Computed values

HSE run on permanganate of potash (Pnna) finished: theoretical direct band gap = 3.51 eV, volumetric mass density = 2.43 g cm⁻³, energy relative to competing phases = 240 meV/atom [experimental value: KMnO4 (phase not stated): density 2.703 g/cm³ (orthorhombic)]
r2SCAN+rVV10 run on Al1 As3 Cd1 Ge1 (P-4) finished: theoretical direct band gap = 0.89 eV
r2SCAN+U+rVV10 run on vanadium(II) iodide (Pnnm) finished: theoretical direct band gap = 2.17 eV
HSE run on B4 N2 O3 (Fdd2) finished: theoretical direct band gap = 6.09 eV